Computed values

β-SrCN2, Ge dopant on a N site, 1 in 16; HSE06 (remark: doubtful: it includes the strain energy of another functional's geometry); substitution energy 5.17 eV